The reaction O-Sb(OEt)2* + H2S → O-Sb(OEt)(SH)* + EtOH (co-reactant's ligand exchange; following O-H* + Sb(OEt)3 → O-Sb(OEt)2* + EtOH; the grafted Sb is bonded to one O of the surface) on hydroxylated α-cristobalite SiO2(101) with 4.9 single silanols per nm² (1.63 nm² cell) was studied in ωB97M-V//r2SCAN+rVV10 (remark: r2SCAN+rVV10 missed its lab check on barriers), where its energy barrier measured from the adsorbed state equals 0.54 eV, its apparent barrier referenced to separated reactants equals 0.13 eV, its activation energy of the reverse reaction starting from the adsorbed products equals 0.07 eV and its E_a,overall incl. desorption (largest energy increase from any state to a later one) equals 0.54 eV.
The reaction CH3* + H* → CH4(g) (recombinative desorption) at the two atoms of one dimer (Ge-CH3 and Ge-H) on otherwise Cl-passivated Ge(001)-2×1 surface (2.56 nm² cell) was studied in r2SCAN+rVV10 (remark: this method missed its lab check on barriers), where its energy barrier measured from the start of the path equals 2.36 eV and its activation energy of the reverse reaction starting from the adsorbed products equals 1.41 eV.
Within ωB97M-V//r2SCAN+rVV10, the reaction H(g) + CH3* → CH4(g) (abstraction by a radical) at a surface Si atom at a step's edge on otherwise H-passivated 4H-SiC(000-1) surface with bilayer-high steps (a neighbouring Si bears H, 2.62 nm² cell) (remark: r2SCAN+rVV10 missed its lab check on barriers) is found to have an energy barrier measured from the adsorbed state of 1.04 eV, an apparent barrier referenced to separated reactants of 1.07 eV, an activation energy of the reverse reaction starting from the adsorbed products of 2.11 eV and an E_a,overall incl. desorption (largest energy increase from any state to a later one) of 1.07 eV.
The etch step (*N)2SiF2 + HF(g) + H2O(g) → (*N)SiF3 + *NH + H2O(g) (HF breaking the Si-N back bond, with H2O as the proton's relay; once the site has reacted with 1 HF) on amorphous Si3N4 with NH2 and NH surface densities of 4.3 and 4.3 nm⁻² (at the Si that starts bonded to F at 1.59, F at 1.61, N at 1.73 and N at 1.75 Å, whose 1.73 Å bond breaks, 1.16 nm² cell) was studied in HSE06-D3(BJ)//r2SCAN+rVV10 with a ωB97M-V cluster correction (remark: r2SCAN+rVV10 missed its lab check on barriers; a proton is already shared or passed in the adsorbed state; its edge-sharing tetrahedra may be unusually reactive; one patch of a glass that a learned potential made; one site of one small amorphous model; the surface is metastable, as it has a lower form), where its activation energy E_a with respect to the adsorbed reactant state equals 1.47 eV.
The etch step (*Si)3Si(OH) + HF(g) + H2O(g) → (*Si)2SiF(OH) + *SiH + H2O(g) (HF breaking the Si-Si back bond, with H2O as the proton's relay) on Si(111), with one OH on each top Si atom (1.15 nm² cell) was studied in HSE06-D3(BJ)//r2SCAN+rVV10 (remark: r2SCAN+rVV10 missed its lab check on barriers; a higher saddle may lie on the way), where its activation energy E_a with respect to the adsorbed reactant state equals 2.18 eV, its ΔE‡ measured from the separated reactants equals 0.55 eV and its reverse barrier height measured from the adsorbed product state equals 1.66 eV.
The etch step (*Ge)2(*GeH)Si(OH) + H2O(g) → (*Ge)(*GeH)Si(OH)2 + *GeH (H2O breaking the Si-Ge back bond) on (OH + H)/Si0.5Ge0.5(100) (one Si–OH and one Ge–H per dimer, alternate sides of the row) (at the Si that starts bonded to O at 1.66, Ge at 2.38, Ge at 2.39 and Ge at 2.46 Å, whose 2.39 Å bond breaks, 1.22 nm² cell) was studied in HSE06-D3(BJ)//r2SCAN+rVV10 with a ωB97M-V cluster correction (remark: r2SCAN+rVV10 missed its lab check on barriers; one random arrangement of the alloy), where its activation energy E_a with respect to the adsorbed reactant state equals 1.54 eV, its ΔE‡ measured from the separated reactants equals 0.93 eV and its activation energy of the reverse reaction equals 1.39 eV.